γ-gallium monoselenide, vanadium on the selenium site (site 2 of 2), 1 in every 14 substituted; rVV10 (remark: doubtful: the run may have ended in a false, metastable or unconverged electronic or spin state); net spin magnetisation per cell 1 Bohr magnetons; largest on-site spin moment 1.510 Bohr magnetons
ZrGe2N4 (Cc), V substituting for Zr, 1 in 4; GAM; net spin magnetisation per cell 0.999 Bohr magnetons; largest on-site spin moment 1.028 Bohr magnetons
CaAs₂ (Pnma), silicon on the arsenic site (7-fold site), 1 in every 16 substituted; DFT-r2SCAN (remark: doubtful); net spin magnetisation per cell 0.482 Bohr magnetons; largest on-site spin moment 0.078 Bohr magnetons
CsKSiH6 (F-43m), In substituting for Si, 1 in 8; r2SCAN+D3(BJ)-ATM; net spin magnetisation per cell 1 Bohr magnetons; largest on-site spin moment 0.117 Bohr magnetons
MnAlF₅ (Cmcm), germanium on the aluminum site, 1 in every 6 substituted; DFT-r2SCAN (remark: doubtful: the run may have ended in a false, metastable or unconverged electronic or spin state); net spin magnetisation per cell 31 Bohr magnetons
RuNi₂Cu (Cm), zinc on the copper site, 1 in every 9 substituted; DFT-PBEsol (remark: doubtful); net spin magnetisation per cell 6.374 Bohr magnetons
K2TeI4 (I4/mmm), neutral I vacancy, 28-atom cell; PBEsol+SOC; net spin magnetisation per cell 0.914 Bohr magnetons; largest on-site spin moment 0.284 Bohr magnetons; magnitude of the largest atomic orbital magnetic moment 0.029 Bohr magnetons
H₂CuSe₂O₆ (P2₁/c), lithium on the copper site, 1 in every 4 substituted; DFT-r2SCAN (remark: not the ground state); net spin magnetisation per cell 2 Bohr magnetons; largest on-site spin moment 0.638 Bohr magnetons
zinc metasilicate ilmenite, boron on the silicon site, 1 in every 8 substituted; DFT-PBEsol; net spin magnetisation per cell 1 Bohr magnetons; largest on-site spin moment 0.182 Bohr magnetons
Hg2NiTeO6 (R-3), neutral Hg vacancy, 40-atom cell; r2SCAN+rVV10 (remark: not the ground state); net spin magnetisation per cell 10 Bohr magnetons; largest on-site spin moment 1.834 Bohr magnetons
BaFe₂F₈ (C2), oxygen on the fluorine site (site 2 of 4), 1 in every 24 substituted; DFT-PBEsol; net spin magnetisation per cell 1 Bohr magnetons; largest on-site spin moment 3.931 Bohr magnetons
Rb2ScInBr6 (R-3), neutral Rb vacancy, 30-atom cell; DFT-r2SCAN; net spin magnetisation per cell 1 Bohr magnetons; largest on-site spin moment 0.357 Bohr magnetons
lithium metaniobate (Pm), phosphorus on the oxygen site (2-fold site), 1 in every 18 substituted; LAK; net spin magnetisation per cell 1 Bohr magnetons; largest on-site spin moment 0.343 Bohr magnetons
Zn₂SeTe (P3m1), bismuth on the tellurium site (site 4 of 4), 1 in every 12 substituted; GAM (remark: doubtful: the moment doesn't fit the electron count, so bands are partly filled on this k-mesh); net spin magnetisation per cell 0.556 Bohr magnetons; largest on-site spin moment 0.125 Bohr magnetons
hexagonal gadolinium(III) oxide (P3̄m1), niobium on the gadolinium site, 1 in every 12 substituted; DFT-PBEsol (remark: doubtful); net spin magnetisation per cell 75 Bohr magnetons; largest on-site spin moment 6.763 Bohr magnetons
Ti4CrC2N3 (R3m), S substituting for N (site 1 of 3), 1 in 12; r2SCAN+rVV10 (remark: doubtful); net spin magnetisation per cell 8.851 Bohr magnetons